Calculated properties

According to r²SCAN, MgZn2Se3 (Cmc2_1, no. 36) has a clamped-ion permittivity ε∞ computed with the r2SCAN functional of 5.50. At the r²SCAN level, chalcopyrite CdSiSb2 shows a clamped-ion permittivity ε∞ computed with the r2SCAN functional of 14.59. At the r²SCAN level, β-B2O3 (Cmc21) shows a clamped-ion permittivity ε∞ computed with the r2SCAN functional of 2.89. At the r²SCAN level, LiMgPdSn-type TiFeCoAl shows a clamped-ion permittivity ε∞ computed with the r2SCAN functional of 35.55. At the r²SCAN level, Ti3SnO8 (Cmmm, no. 65) shows a clamped-ion permittivity ε∞ computed with the r2SCAN functional of 6.09. At the r²SCAN level, CuGa3P2Se2 (Fmm2) shows a clamped-ion permittivity ε∞ computed with the r2SCAN functional of 9.72. According to r²SCAN, α-CuVO3 has a clamped-ion permittivity ε∞ computed with the r2SCAN functional of 12.49. According to r²SCAN, ordered Ge0.5Si0.5S2 (I-4, no. 82) has a clamped-ion permittivity ε∞ computed with the r2SCAN functional of 5.15. According to r²SCAN, Gd2S3-type yttrium oxide has a clamped-ion permittivity ε∞ computed with the r2SCAN functional of 4.39. In the lab, Y2O3 (Ia-3) shows an electronic permittivity of 3.64. At the r²SCAN level, cubic boron arsenide shows a clamped-ion permittivity ε∞ computed with the r2SCAN functional of 9.32. According to r²SCAN, Zn2Te3O8 (C2/c) has a clamped-ion permittivity ε∞ computed with the r2SCAN functional of 4.06. According to r²SCAN, Sr3Ge2O7 (I4/mmm) has a clamped-ion permittivity ε∞ computed with the r2SCAN functional of 3.93. According to r²SCAN, strontium dialuminate (C2/c, no. 15) has a clamped-ion permittivity ε∞ computed with the r2SCAN functional of 2.66. At the r²SCAN level, Ca2BiO2(AsO4) (Cmc21) shows a clamped-ion permittivity ε∞ computed with the r2SCAN functional of 3.55. According to r²SCAN, orthorhombic perovskite scandium aluminate has a clamped-ion permittivity ε∞ computed with the r2SCAN functional of 4.11. According to r²SCAN, orthorhombic iron disilicide has a clamped-ion permittivity ε∞ computed with the r2SCAN functional of 20.98. Experiment gives it an electronic permittivity of 31.4. At the r²SCAN level, Rb2Zn3O4 (C2/c, no. 15) shows a clamped-ion permittivity ε∞ computed with the r2SCAN functional of 3.60. At the r²SCAN level, OsGa3 (P4_2/mnm, no. 136) shows a clamped-ion permittivity ε∞ computed with the r2SCAN functional of 15.29. According to r²SCAN, aluminate sodalite Ca4Al6O12Te has a clamped-ion permittivity ε∞ computed with the r2SCAN functional of 2.88. At the r²SCAN level, ZnAlON (Pmc2_1, no. 26) shows a clamped-ion permittivity ε∞ computed with the r2SCAN functional of 4.17. According to r²SCAN, Ag2GaAlTe4 (I-4, no. 82) has a clamped-ion permittivity ε∞ computed with the r2SCAN functional of 8.67. According to r²SCAN, barium bismuth tantalate (I4/mmm, no. 139) has a clamped-ion permittivity ε∞ computed with the r2SCAN functional of 5.57. At the r²SCAN level, Li2BeSiS4 (I-4, no. 82) shows a clamped-ion permittivity ε∞ computed with the r2SCAN functional of 4.36. According to r²SCAN, LiBeAs (P4/nmm, no. 129) has a clamped-ion permittivity ε∞ computed with the r2SCAN functional of 8.09. At the r²SCAN level, Dy3Cu3Sb4 (I-43d, no. 220) shows a clamped-ion permittivity ε∞ computed with the r2SCAN functional of 22.89. At the r²SCAN level, BaBiZnF7 (P2_1/c, no. 14) shows a clamped-ion permittivity ε∞ computed with the r2SCAN functional of 2.73. At the r²SCAN level, AgZn3GaS5 (P1, no. 1) shows a clamped-ion permittivity ε∞ computed with the r2SCAN functional of 5.71. At the r²SCAN level, Ag2GeS3 (Cmc2_1, no. 36) shows a clamped-ion permittivity ε∞ computed with the r2SCAN functional of 7.19. At the r²SCAN level, ordered Sn0.75Ge0.25O2 (P3_221, no. 154) shows a clamped-ion permittivity ε∞ computed with the r2SCAN functional of 3.37. According to r²SCAN, Bi2TeSe2 (Pnma, no. 62) has a clamped-ion permittivity ε∞ computed with the r2SCAN functional of 16.25. According to r²SCAN, beta-lithium phosphate has a clamped-ion permittivity ε∞ computed with the r2SCAN functional of 2.44. At the r²SCAN level, BiCdO2Br (I4mm) shows a clamped-ion permittivity ε∞ computed with the r2SCAN functional of 5.27.